Simulation summary

| Compound | Symmetry | Case | Functional | Remark | Result |
|---|---|---|---|---|---|
| amorphous gallium-zinc oxide (1:5 Ga:Zn) | - | O atom (neighbours Zn at 1.92 Å (which has 4 O), Zn at 1.97 Å (4 O), Zn at 1.98 Å (5 O), Zn at 2.25 Å (5 O)), quenched structure 7 without defects, reorganized into a lower-energy form, spectrum broadened by 1 eV, energy scale aligned using the measured ZnO peak | r²SCAN with a full core hole | such values missed their lab check; a learned potential made the glass | onset of the O K-edge absorption (where the cross-section reaches 0.25 Mb) 531.80 eV; centroid of the O K-edge absorption (over 528 to 548 eV) 538.79 eV; peak energy of the O K-edge absorption (1st of 2 peaks) 534.3 eV; peak energy of the O K-edge absorption (2nd of 2 peaks) 542.3 eV |
| monoclinic HfO2 | P21/c | Nb on Hf's site next to a vacancy of O, charge -2, spin 1/2, on the O site with 4 Hf at a mean 2.20 Å, about C1 symmetry, nucleus: Hf with 6 O at 2.01 to 2.31 Å, 3.1 Å from the atom with the most spin | DD-PBE0 on HSE06 geometries | hardly checked against measurements for such a metal; the isotropic part lacks core polarization | isotropic ¹⁷⁷Hf hyperfine coupling a -18.2 MHz; axial ¹⁷⁷Hf hyperfine coupling b (A∥ = a + 2b) 0.66 MHz |
| (010)-oriented monoclinic ZrO2 between two (001)-oriented TiN electrodes with O added at an areal density of 5.5 nm⁻² | - | N atom (bonded to 1 N at 1.36 Å and 3 Ti at 2.03 to 2.04 Å; bonded to the added N; in the electrode's outer plane) at N on O's site (0.7 Å outside the electrode's outer plane) in a stack | PBEsol ΔSCF on r²SCAN geometries | atoms' shifts narrowly missed their lab check; one small model of the interface; includes a wider rearrangement of the stack; atoms move off their sites | core-level N 1s binding-energy shift (relative to the same atom without the defect) 0.93 eV; initial-state part of the N 1s shift (relative to the same atom without the defect) 0.62 eV; final-state (screening) part of the N 1s shift (relative to the same atom without the defect) 0.31 eV |
| monoclinic zirconium dioxide | - | Zn dopant on a Zr site (Zn_{Zr}), N↑ − N↓ equivalent to 2 μB at q = +2 and 1 μB at q = +1 | DD-r²SCAN | the same atoms are lower as another defect; one charge is never the lowest (negative U); such values missed their lab check | vertical emission energy if radiative (electron capture at charge +2) 3.48 eV |
| 2H-molybdenum disulphide | - | N dopant on a S site neighboring a Re dopant on a Mo site (N_{S}–Re_{Mo}), 2H phase, experimental lattice parameters, 0 charge state, Cs symmetry | GGA-PBEsol | - | bond length N-Re (at the defect) 2.005 Å |
| chlorine substituting for oxygen in amorphous indium zinc oxide with In:Zn = 5:1 | - | first shell of the O site before the defect is introduced: Zn at 1.90 Å, In at 2.09 and 2.22 Å | HSE06 | a learned potential made the glass; not checked against measurements; one site in one model | Fermi level, counted upwards from the conduction band minimum, at which the ion takes two electrons and parts into a neutral O vacancy and a distant ion (charge +1) 1.96 eV |
| Ge-site-doped SiGe (F-43m) with 7.3×10²⁰ Mn atoms per cm³ (3.12% of that sublattice) | - | long-range-ordered alloy, regularly spaced neutral dopants, constrained to the pristine r2SCAN cell, no SO coupling | r²SCAN | not checked against measurements; its carriers are neither clearly free nor bound | energy of the conduction valley at L relative to the band edge (undoped host) 0.421 eV; change on doping in the energy of the conduction valley at L relative to the band edge 0.059 eV |
| cyclic fragment cyclo[CCHCH2CHCHCHCHCH] adsorbed at the Al/Cu-terminated (101) facet of θ-CuAl2 | - | - | RPBE//rev-vdW-DF2 | the same calculation in rev-vdW-DF2 missed its lab check | formation energy (against CH4(g) and H2(g)) 11.32 eV |
| oxygen-vacancy–hydrogen complex near the interface of SiO2-capped polar GaN | - | 1.4 Å deep in a-SiO2 on N-face GaN (000-1), interface 2 | HSE06 | one site in one model; a metastable level; its depth differs with its charge; this method missed its lab check | transition level above valence band of GaN (0/-1) 2.99 eV |
| initially bare (111)-oriented Cu2O after a surface uptake of 4.8 × 10¹⁴ HCl/cm² | - | removal of one surface atom as CuCl(g), lateral cell area of 1.24 nm² | HSE06//r²SCAN+rVV10 | not checked against measurements; a rebuilt layer, which a real surface needn't reach; an upper bound | removal energy (at the easiest site found, with any ligands taken from the surface) 2.32 eV |
| a-In–Ga–Zn–O with cation ratio In:Ga:Zn = 5:1:3 | - | O atom (neighbours Zn at 1.99 Å (which has 3 O), In at 2.13 Å (5 O), In at 2.25 Å (6 O), In at 2.41 Å (5 O); 2.51 Å from the defect) at an O vacancy (charge 0; the missing O was bonded to 2 In and 2 Zn; nearest metals Zn at 1.6 Å, Zn at 1.7 Å, In at 2.0 Å, In at 2.3 Å and Ga at 3.3 Å) | HSE06 on r²SCAN geometries | such values missed their lab check; a learned potential made the glass; the structure isn't a minimum in HSE06 | quadrupole coupling C_Q of ¹⁷O 5.72 MHz; field-gradient asymmetry η 0.33 |
| single Ni adatom at a close-packed step on vicinal Au(100) | - | - | transition-state theory on PBEsol with r²SCAN+rVV10's prefactor | the same calculation in r2SCAN+rVV10 missed its lab check on barriers | rate per path of descending the step by a hop (25 °C) 8.1e-11 s⁻¹; rate per path of descending the step by a hop (100 °C) 3e-06 s⁻¹; rate per path of descending the step by a hop (250 °C) 0.50 s⁻¹; rate per path of descending the step by a hop (400 °C) 390 s⁻¹ |
| H-terminated Si(100)-(2×1) (one H per dimer atom) | - | band of the Si-H stretch of SiH bonded to three Si (the 2nd highest in wavenumber of 3 such; 2 modes per cell) at the reacting site after the step Si-H* + Ir(acac)3 → Si-Ir(acac)2* + Hacac, lateral cell size 1.2 nm² | r²SCAN+rVV10 | the product may have lower forms | mean length of the stretching bonds 1.485 Å; Cartesian force constant between the bond's two atoms (along the bond) 16.5 eV/Å² |
| aqueous cleavage of the Si-N bond of Si(SiH3)2(NH2)-NHSiH3 (a cluster model of silicon-rich nitride) by HF with H3O⁺ | - | microsolvated by 3 additional H2O, c(preassociated etchant) = 1 mol/L, associative path | LC-ωPBE-D3(BJ)/SMD//B3LYP-D4 | this method missed its lab check | Gibbs energy of the reactant complex relative to the separated reactants (25 °C) -25.3 kJ/mol; Gibbs energy of the first transition state relative to the separated reactants (Si-F forms and 2 H transfers, 25 °C) -14.5 kJ/mol; Gibbs energy of the first intermediate relative to the separated reactants (adduct, 25 °C) -44.0 kJ/mol; Gibbs energy of the second transition state relative to the separated reactants (H transfer, 25 °C) -42.6 kJ/mol; Gibbs energy of the second intermediate relative to the separated reactants (adduct, 25 °C) -56.9 kJ/mol; Gibbs energy of the product complex relative to the separated reactants (25 °C) -91.8 kJ/mol |
| β-Si3N4(0001) with 6.0 NH2 and 6.0 NH per nm² | - | reaction N-H* + Fe(iPr-amd)2 → N-Fe(iPr-amd)* + HiPr-amd (first ligand exchange; iPr-amd = N,N'-diisopropylacetamidinato), 1.50 nm² cell | ωB97M-V//r²SCAN+rVV10 | not checked against measurements | adsorption energy before reaction (negative if bound) -1.06 eV; reaction energy (from the separated reactants to the separated products) 0.20 eV; reaction energy (from the separated reactants to the separated products, at the best site found) -0.19 eV; reaction energy (from the separated reactants to the adsorbed products, before desorption) -0.81 eV; desorption energy of the gaseous product 1.00 eV |
| amorphous In-Ga oxide (In:Ga = 1:1) | - | O atom (bonded to 1 In and 3 Ga; 2.95 Å from the defect) at an O vacancy holding two H (charge +2; as one H on metal and a hydroxyl; the missing O was bonded to 3 Ga; nearest metals Ga at 1.9 Å, Ga at 2.0 Å, Ga at 2.4 Å, In at 3.3 Å and Ga at 3.3 Å) | LAK on r²SCAN geometries | such values missed their lab check; a learned potential made the glass | quadrupole coupling C_Q of ¹⁷O -3.16 MHz |